First-principles data

| formula | symmetry | system | functional | result |
|---|---|---|---|---|
| CuSmO$_2$ | R-3m | temperature: 300 | r2SCAN+U | r²SCAN+U Boltzmann transport lattice thermal conductivity κ$_{lat}$ along [001] at 300 K 14.42 W/(m·K); r2SCAN+U isotope effect P = κ$_{pure}$/κ$_{nat}$ − 1 on the lattice thermal conductivity at 300 K 4.2 % |
| AlIn$_5$Cu$_6$O$_{12}$ | P-31m | temperature: 300, grain: 50 | r2SCAN+U | r²SCAN+U Boltzmann transport lattice thermal conductivity κ$_{lat}$ along [001] at 300 K 13.84 W/(m·K); fraction of bulk lattice thermal conductivity retained at a grain size of 50 nm (300 K, r2SCAN+U) 39 % |
| Cu$_2$Pb$_3$O$_4$ | P4/mnc | temperature: 300 | r2SCAN+U | r²SCAN+U Boltzmann transport lattice thermal conductivity κ$_{lat}$ along [001] at 300 K 2.34 W/(m·K) |
| AuCo$_2$CuO$_4$ | P-6m2 | temperature: 300 | r2SCAN+U | r²SCAN+U Boltzmann transport lattice thermal conductivity κ$_{lat}$ along [001] at 300 K 34.84 W/(m·K) |